We ran PBEsol on WVO4 [I4_1md] (uniaxially strained by +3% along [100], zero transverse strain) and found that its electronic DOS in a window of about ±0.4 eV centered on the Fermi energy is 0.411 states/eV per atom, its energy relative to the unstrained structure is 12.93 meV per atom and its applied uniaxial stress (σ > 0 for tension) is 13.91 GPa.

We ran r2SCAN+SOC on ScTaZn4 [P6_3mc] and found that its electronic DOS in a window of about ±0.4 eV centered on the Fermi energy is 0.910 states/eV per atom.

When tin [Cmcm] (biaxial ε∥ = +1.5%, (001) plane) is calculated with LDA, the electronic DOS in a window of about ±0.4 eV centered on the Fermi energy is 0.130 states/eV per atom.

When Sr3Ru2O7 [I4/mmm] is calculated with r2SCAN, the electronic DOS in a window of about ±0.4 eV centered on the Fermi energy is 0.260 states/eV per atom and the spin polarisation of the electronic states near the Fermi level is -80.85 %.

We ran LDA on V3Zn [Pm-3m] (without spin polarization) and found that its electronic DOS in a window of about ±0.4 eV centered on the Fermi energy is 1.269 states/eV per atom.

When ZrCo5NiGe6 [Cmm2] (+2% equibiaxial strain in (010), other strain components zero) is calculated with r2SCAN, the electronic DOS in a window of about ±0.4 eV centered on the Fermi energy is 0.688 states/eV per atom, the spin polarisation of the electronic states near the Fermi level is -27.72 %, the maximum atom-resolved spin moment is 1.428 μ_B and the mean in-plane stress σ∥ (positive = tensile) is 6.418 GPa.

We ran PBEsol on Mn3P [I-4] (+0.8% uniaxial strain along [001]) and found that its electronic DOS in a window of about ±0.4 eV centered on the Fermi energy is 1.170 states/eV per atom, its spin polarisation of the electronic states near the Fermi level is -2.43 %, its maximum atom-resolved spin moment is 0.755 μ_B, its energy relative to the unstrained structure is 0.812 meV per atom and its applied uniaxial stress (σ > 0 for tension) is 2.632 GPa.

We ran r2SCAN on SrCa5Pt3Li3 [Cm] (at 0.5 GPa) (remark: doubtful: the average over energy may be far from the value at the Fermi level itself, and can even change the other way) and found that its electronic DOS in a window of about ±0.4 eV centered on the Fermi energy is 0.517 states/eV per atom.

When TaNb2MoC4 [P1] (Cm-ordered) is calculated with HSE06 (remark: doubtful: the cells may differ in a second way, such as a distortion that only some of them made, so their differences needn't come from the stated change), the electronic DOS in a window of about ±0.4 eV centered on the Fermi energy is 0.223 states/eV per atom.

We ran TASK on URe2 [Cmcm] (+3% biaxial strain in the (001) plane, other dimensions held) and found that its electronic DOS in a window of about ±0.4 eV centered on the Fermi energy is 1.469 states/eV per atom.

When La4GePTe2 [Imma] (Imma chemical order, 46% hetero-pairs) is calculated with r2SCAN, the electronic DOS in a window of about ±0.4 eV centered on the Fermi energy is 0.329 states/eV per atom and the relative energy E_rel (reference: P2/m ordering) is 2.292 meV per atom.

We ran LDA on W2CoIr [Pmma] and found that its electronic DOS in a window of about ±0.4 eV centered on the Fermi energy is 0.809 states/eV per atom.